Computed values

| Compound | Case | Method | Remark | Voronoi spin population of the atom [electrons] |
|---|---|---|---|---|
| silicon (Si) | H-Au pair (H$_{i}$–Au$_{Si}$), charge -1, spin 1/2, about C1 symmetry, nucleus: Si with 4 Si at 2.36 to 2.37 Å, 7.72 Å from the atom with the most spin | DD-PBE0 on HSE06 geometries | - | 0.032 |
| 4H-silicon carbide | O-C pair (O$_{i}$–C$_{i}$), 4H polytype, charge +1, spin 1/2, about Cs symmetry, nucleus: Si with 3 C at 1.72 to 1.79 Å and 1 O at 1.74 Å, 1.72 Å from the atom with the most spin | r2SCAN on HSE06 geometries | - | 0.011 |
| ferroelectric orthorhombic hafnium oxide | Si on the Hf site (Si$_{Hf}$), charge +1, spin 1/2, about C1 symmetry, nucleus: Si with 6 O at 1.78 to 1.87 Å, part of the defect, 1.78 Å from the atom with the most spin | r2SCAN on HSE06 geometries | the electron may be partly the host's own | -0.013 |